r2SCAN+rVV10 predicts that a surface Ir atom (bonded to 9 Ir, and to P of the adsorbate; 1.1 Å below the adsorbate-free surface's top heavy atom) beside intact adsorbed PH3 on Ir(111)-(2×2) with 0.25 ML of O in fcc sites (coverage 0.98 × 10¹⁴ cm⁻²) (remark: at best metastable, as a reacted form is lower) has a lower end of the Ir–Ir bond-length range of 2.73 Å, an upper end of the Ir–Ir bond-length range of 2.78 Å and an Ir(surface)-P(adsorbate) bond distance of 2.24 Å.
DD-r2SCAN predicts that potassium at the gallium position in gallium nitride (GaN) (total magnetic moment 1 μB for q = -1 and 0 μB for q = -2) has a (-/2-) defect level above the top of the valence band of 1.89 eV and a (-/2-) defect level below the bottom of the conduction band of 1.80 eV.
LAK ΔSCF on r2SCAN geometries gives a Ga atom (with a share of the trapped electrons; neighbours O at 1.88, 1.89 and 2.04 Å; nearest metal Zn at 2.87 Å; 1.6 Å from the defect) at an O vacancy (charge 0; the missing O was bonded to 1 In, 2 Ga and 1 Zn; nearest metals Ga at 1.6 Å, In at 2.1 Å, Ga at 2.2 Å, Zn at 2.5 Å and Ga at 2.9 Å) in amorphous InGaZnO4 of low density (4.75 g/cm³) (remark: not checked against measurements; a learned potential made the glass) a ΔBE(Ga 2p) relative to the Ga mean in the defect-free film of -0.87 eV.
RPBE//rev-vdW-DF2 gives the step c-[CH2CH2CH2CH2CH2CH](ad) → c-[CH2CH2CH2CH2CHCH](ad) + H(ad) on the Si-terminated (112) facet of tetragonal-phase WSi2 an activation barrier relative to the adsorbed reactant of 1.79 eV.
DD-RSH-CAM predicts that a nickel interstitial in 2H-molybdenum diselenide (remark: a lower state may be missing; less sure for a partly filled d or f shell; this method missed its lab check) has a (2+/+) defect level above the top of the valence band of 0.85 eV, a (2+/+) defect level below the bottom of the conduction band of 0.53 eV, a (+/0) defect level above the top of the valence band of 1.12 eV and a (+/0) defect level below the bottom of the conduction band of 0.26 eV.
r2SCAN+rVV10 predicts that aluminum (111) surface, bare before adsorption, with 4.8 × 10¹⁴ H atoms/cm² adsorbed (0.83 nm² surface cell) (remark: a rebuilt layer, which a real surface needn't reach; this method missed its lab check on level shifts) has a φ of 4.36 eV and a modification-induced work function change, ΔΦ of 0.18 eV.
B2GP-PLYP-D3(BJ)//ωB97X-D3(BJ) gives gaseous SbI (name: antimony monoiodide) (remark: not checked against measurements) a first vertical ionization energy of 7.91 eV, an adiabatic ionization energy of 7.93 eV and an adiabatic electron affinity Eea of 1.60 eV.
HSE06 ΔSCF on r2SCAN+rVV10 geometries predicts that a Hf atom (in Cl3Hf; bonded to 3 Cl, and to 2 O of the surface) of the adsorbed product of the step O-H* + HfCl4 → O-HfCl3* + HCl on hydroxylated rutile SnO2(110), with 4.7 terminal OH and 4.7 bridging OH per nm² (coverage 0.78 × 10¹⁴ cm⁻²) (remark: its lab check passed, but had no case like this; its calibration, in a metal, may not carry over; the product may have lower forms; less sure for a transition metal in a compound) has a Hf 4f7/2 binding energy (referenced to the vacuum level of the adsorbate-free surface, calibrated to one measured line) of 22.01 eV.
optB88-vdW//r2SCAN+rVV10 predicts that the reaction MoCl5 → MoCl4* + Cl* at a full inhibitor layer of 1-hexene (bound by BuCHCH2 → C6H11* + ½ H2; 0.7 per nm²) on bare Mo(110) (1.54 nm² cell) (remark: not checked against measurements; other bonds change too) has a reaction energy to the adsorbed products, relative to the separated reactants of -9.41 eV.
r2SCAN gives an O atom (of a hydroxyl; neighbours Zn at 1.94 Å (which has 4 O), Zn at 1.97 Å (4 O), Zn at 2.09 Å (4 O); H at 1.015 Å; 1.02 Å from the defect) at interstitial H (charge +1; as a hydroxyl; nearest metals Zn at 2.4 Å, Zn at 2.5 Å, Zn at 2.5 Å, Zn at 2.5 Å and In at 2.6 Å) in amorphous In-Zn oxide (In:Zn = 1:3) (remark: such values missed their lab check; a learned potential made the glass) a ¹⁷O QCC (C_Q) of -3.80 MHz and a quadrupolar asymmetry of 0.52.
RPBE gives Pd2B (Pnnm) (remark: not checked against measurements) a square of the intraband plasma energy along the a axis of 32.5 eV², a squared Drude plasma frequency (ħω_p)² along b of 45.7 eV² and a ħ²ω_p² (Drude, E ∥ c) of 15.7 eV².
LAK with a full core hole on r2SCAN geometries predicts that an O atom (neighbours Zn at 2.01 Å (which has 4 O), In at 2.07 Å (4 O), In at 2.20 Å (6 O); 2.69 Å from the defect) at an O vacancy (charge +2; the missing O was bonded to 2 In and 2 Zn; nearest metals Zn at 2.1 Å, In at 2.3 Å, In at 2.5 Å, Zn at 3.0 Å and Zn at 3.1 Å) in amorphous In-Zn oxide (In:Zn = 1:1) (1 eV broadening, energy scale calibrated to ZnO's measured peak) (remark: not checked against measurements; a learned potential made the glass) has a maximum cross-section σ_max of the 1st of 3 O K-edge absorption peaks of 0.89 Mb, an oxygen K-edge photoabsorption cross section at peak 2 of 3 of 0.75 Mb and an O K-edge absorption cross section at the 3rd of 3 peaks of 0.36 Mb.
transition-state theory on optB88-vdW//r2SCAN+rVV10 gives aniline adsorbed on β-Si3N4(0001) surface with 6.0 Cl atoms and 6.0 NH groups per nm² (1.50 nm² supercell) (remark: not checked against measurements) a log10(k_des/s⁻¹) for molecular desorption at 150 °C of 11.6 and a log10(k_des/s⁻¹) for molecular desorption at 250 °C of 12.6.
HSE06-D3(BJ)//r2SCAN+rVV10 gives the etch step (*Si)3SiF + H2O(g) + H2O(g) → (*Si)3Si(OH) + HF(g) + H2O(g) (H2O replacing F, with a second H2O as the proton's relay) on Si(111) with a full layer of F, one on each top Si atom (1.15 nm² surface cell) (remark: not checked against measurements) a total co-adsorption energy of the two molecules in the initial state, negative for binding of -0.68 eV, a net reaction energy including product desorption, relative to the separated reactants of 0.23 eV, a reaction energy before product desorption, relative to the separated reactants of -0.50 eV and an energy required to desorb both product molecules into the gas phase of 0.73 eV.
r2SCAN+rVV10 predicts that monoclinic (P21/c) HfO2 with Y on 6.25% of the cation sites, compensating vacancies on 1.56% of the O sites and uncompensated vacancies on 3.12% of the O sites (stress-free, one quasi-random Hf30Y2O61 cell) (remark: not checked against measurements) has a min(apc, bpc, cpc) of 5.110 Å, a second-longest pseudocubic lattice parameter of 5.196 Å and a longest pseudocubic axis of 5.261 Å.
ωB97M-V/SMD//B3LYP-D4 predicts that the cleavage of the Si–O bond by H2O2 (O–O bond retained) in water for the Si(OH)2F-OSi(OH)3 cluster model of SiO2 (3 additional explicit H₂O, etchant at 1 mol L⁻¹, associative reaction path) (remark: this method missed its lab check) has a ΔG‡ component at 25 °C from the electronic energy in vacuum of -18.6 kJ/mol, a ΔΔG‡_solv (continuum model, 25 °C) of 24.8 kJ/mol, a zero-point energy contribution to the Gibbs free energy of activation at 25 °C of 10.0 kJ/mol, a thermal enthalpy part of the Gibbs energy barrier at 25 °C of -4.1 kJ/mol and a −TΔ‡S (25 °C) of 63.8 kJ/mol.
PBE0-D3(BJ)//ωB97X-D3(BJ) gives gaseous Ru(EtCp)⁻ (triplet, anion of: (ethylcyclopentadienyl)ruthenium) (remark: a ground state's spin is unsure) an electronic energy of the S = 2 state relative to the S = 1 state of 0.01 eV.
DD-r2SCAN gives chlorine at the carbon position in 4H-silicon carbide (P6_3mc) (at the h site of C, total magnetic moment 1 μ_B for q = +2 and 0 μ_B for q = +1) (remark: the spin is unsure; such values missed their lab check) a vertical emission energy for recombination of a conduction band electron with the defect in charge state +2 of 0.76 eV, a vertical optical ionization energy, electron to the conduction band, initial charge state +1 of 1.62 eV, a vertical optical emission energy, defect to valence band, charge +1 before capture of 1.89 eV and a vertical photoionisation energy for hole release from charge state +2 of 2.74 eV.
HSE06-D3//r2SCAN+rVV10 predicts that Pt(acac)2 on hydroxylated α-Al2O3(0001) (15.3 bridging OH/nm²) (undissociated, 0.73 molecules/nm²) (remark: not checked against measurements) has an adsorption energy, negative when adsorption is favourable of -1.79 eV.
LAK + Boltzmann transport with a constant mean free path predicts that Rb3Au7 (Cmmm) (structure optimized with r2SCAN, axes chosen so that b > c > a) (remark: not checked against measurements) has a transverse orbital magnetoresistance Δρ/ρ at Bλ = 100 T nm (averaged over three axes) of 2.0 %, a transverse orbital magnetoresistance Δρ/ρ at Bλ = 1000 T nm (averaged over three axes) of 59 %, an orbital Δρ/ρ (B ∥ I, three-axis average, Bℓ = 100 T nm) of 0.78 % and an orbital Δρ/ρ (B ∥ I, three-axis average, Bℓ = 1000 T nm) of 16 %.
HSE06 ΔSCF on r2SCAN geometries predicts that the metal atom (of those within 4 Å) whose 1s level changes most at an O vacancy (charge +2) in non-crystalline In–Ga–Zn oxide with [In]:[Ga]:[Zn] = 1:4:1 (remark: not checked against measurements; a learned potential made the glass; without the cell's charged background, about 0.2 eV higher per unit of positive charge; some sites include a lasting rearrangement of the glass) has a ΔEB(Ga 2p) relative to the Ga average in the defect-free film (mean of 6 sites where the atom is Ga) of 0.60 eV, a ΔEB(Ga 2p) relative to the Ga average in the defect-free film (minimum of 6 Ga sites) of 0.10 eV and a Ga 2p core-level binding energy shift relative to the Ga average in the defect-free film (maximum over 6 sites where the atom is Ga) of 0.96 eV.
r2SCAN+rVV10//rev-vdW-DF2 predicts that SiClI2 adsorbed on Si-terminated ZrSi2(021) (axes c < a < b) (remark: the same calculation in rev-vdW-DF2 missed its lab check) has an E_f (vs. HCl(g), SiH4(g), HI(g), H2(g)) of -3.63 eV.
rev-vdW-DF2//r2SCAN+rVV10 predicts that the removal of one surface atom as Cu(g) on copper (111) surface, bare before adsorption, with 6.1 × 10¹⁴ O atoms/cm² adsorbed (0.66 nm² surface cell) (remark: not checked against measurements; an upper bound) has an E_rem, lowest value among the sites found, any ligands sourced from the surface of 4.15 eV.
RPBE//rev-vdW-DF2 predicts that SiF2N(CH3)2 adsorbed on Si-terminated Mo3Si(110) (remark: the same calculation in rev-vdW-DF2 missed its lab check) has an E_f vs. CH4(g), NH3(g), SiH4(g), HF(g) and H2(g) of -0.90 eV.